Calculations on Al_Co in Zr₄CoP (P4/mcc) (1 in 4) with DFT-PBEsol yield a ΔE_sub of -0.01 eV.
With SG4, we obtain for Cu substituting for Au in A15 Ta3Au (Pm-3n) (1 in 8) (remark: doubtful: it includes the strain energy of another functional's geometry) a ΔE_sub of 0.62 eV.
With BLYP, we obtain for Ti_Zr in ZrNi₃Ge₂ (P6₃/mmc) (1 in 6) (remark: doubtful: it includes the strain energy of another functional's geometry) a ΔE_sub of 0.83 eV.
With DFT-PBEsol, we obtain for Cu_Zn in AgZn₂Ga (P4/mmm) (1 in 16) (remark: doubtful) a ΔE_sub of -0.18 eV.
Calculations on I_Se in CaLa₂Se₄ (I4̄2d) (1 in 16) with OFR2 (remark: doubtful: it includes the strain energy of another functional's geometry) yield a ΔE_sub of 1.70 eV.
With DFT-r2SCAN, we obtain for I_S (4-fold site) in BaCo₂S₃ (Cmcm) (1 in 12) a ΔE_sub of 1.61 eV.
With r2SCAN+rVV10, we obtain for Pd_Ni (5-fold site) in SrNi₂Ga₂ (Cmme) (1 in 12) a ΔE_sub of -0.97 eV.
Calculations on Ir_Hg in HgO (mercuric oxide) (P3₂21) (1 in 12) with r2SCAN+rVV10 (remark: doubtful) yield a ΔE_sub of 2.08 eV.
Calculations on Cr substituting for Co in Cu2CoSiO5 (C2/m) (1 in 4) with DFT-r2SCAN yield a ΔE_sub of -2.23 eV.
With DFT (LDA), we obtain for As_Te (site 3 of 6) in Cd₄Hg₃SeTe₆ (P1) (1 in 12) (remark: doubtful: it includes the strain energy of another functional's geometry) a ΔE_sub of 1.15 eV.
Calculations on Sb_As (next to 1 As and 3 Re) in Re₃As₇ (Im3̄m) (1 in 28) with DFT-HSE06 (remark: doubtful: it includes the strain energy of another functional's geometry) yield a ΔE_sub of 0.57 eV.
Calculations on P_O in SrCu₂O₂ (I4₁/amd) (1 in 20) with DFT-r2SCAN yield a ΔE_sub of 3.82 eV.
Calculations on Rb_Cs in CsReF₈ (cesium octafluororhenate(VII)) (P4/nmm) (1 in 4) with r2SCAN+SOC yield a ΔE_sub of 0.16 eV.
Calculations on Pt_Ge in orthorhombic copper germanate (1 in 8) with rVV10 (remark: not the ground state; doubtful: the cells may be in different spin or electronic states, so their differences needn't come from the stated change) yield a ΔE_sub of 5.24 eV.
Calculations on Br substituting for Se in Pd5InSe (P4/mmm) (1 in 4) with DFT-r2SCAN yield a ΔE_sub of 1.53 eV.
Calculations on As_Ge in GeBiTe₃ (P1̄) (1 in 6) with GAM (remark: doubtful: it includes the strain energy of another functional's geometry) yield a ΔE_sub of -0.18 eV.
With DFT-r2SCAN, we obtain for Hf_Cu in BaCu₂O₂ (I4₁/amd) (1 in 12) a ΔE_sub of 0.17 eV.
With PET-OMat-S (machine-learned potential), we obtain for Ni_Co (next to 6 Fe and 2 Mn) in MnFe₅Co₆ (C2/m) (1 in 12) a ΔE_sub of 0.22 eV.
With r2SCAN+rVV10, we obtain for In substituting for Ti in Ba2ZrTiO6 (Fm-3m) (1 in 4) (remark: doubtful) a ΔE_sub of 7.22 eV.
With DFT-PBEsol, we obtain for Mn_Ti in TiV₂N (P4/nmm) (1 in 8) a ΔE_sub of 3.03 eV.
With r2SCAN+rVV10, we obtain for Al_Sn in SrLaFeSnO₆ (Pc) (1 in 4) (remark: not the ground state; doubtful: it includes the strain energy of another functional's geometry) a ΔE_sub of -2.40 eV.
Calculations on Sn_In (site 4 of 6) in In₆GaPAs₆ (Imm2) (1 in 12) with DFT (LDA) (remark: doubtful: it includes the strain energy of another functional's geometry) yield a ΔE_sub of 0.97 eV.
Calculations on Sn_Zn in Y₄Au₃Zn (P4/mmm) (1 in 4) with OFR2 (remark: doubtful: it includes the strain energy of another functional's geometry) yield a ΔE_sub of -0.62 eV.
Calculations on N_O (site 1 of 9) in US₂O₉ (P1̄) (1 in 18) with N12 (remark: doubtful: it includes the strain energy of another functional's geometry) yield a ΔE_sub of 4.91 eV.
Calculations on O substituting for Se in skippenite (Bi2Se2Te) (R-3m) (1 in 14) with MACE-MPA-0+D3(BJ) (machine-learned potential) yield a ΔE_sub of -0.90 eV.
With DFT-r2SCAN, we obtain for In_Ga in V₆CrGa (Pm3̄) (1 in 4) a ΔE_sub of 1.57 eV.
With vdW-DF-cx, we obtain for Cu_Ge in orthorhombic perovskite zinc metagermanate (1 in 8) (remark: doubtful: it includes the strain energy of another functional's geometry) a ΔE_sub of 4.69 eV.
Calculations on Al_Ga in La₅Ru₃Ga₂ (I2₁3) (1 in 8) with DFT-r2SCAN yield a ΔE_sub of 0.24 eV.
Calculations on a K-on-Rb substitution in RbBeCl3 (C2/m) (1-in-6 replacement) with SevenNet-0+D3(BJ) (machine-learned potential) yield a ΔE_sub of 0.07 eV.
With DFT-r2SCAN, we obtain for Fe substituting for Ni (next to 4 Ir and 8 Ni) in IrNi6Cu (P4/mmm) (1 in 24) (remark: doubtful: it includes the strain energy of another functional's geometry) a ΔE_sub of -0.26 eV.
Calculations on S_C (next to 4 Mo and 2 W) in WMoC₂ (Imm2) (1 in 16) with DFT-r2SCAN yield a ΔE_sub of 0.39 eV.
Calculations on N_S in Y₆CuSe₃S₂ (C2/m) (1 in 8) with DFT-r2SCAN yield a ΔE_sub of 1.69 eV.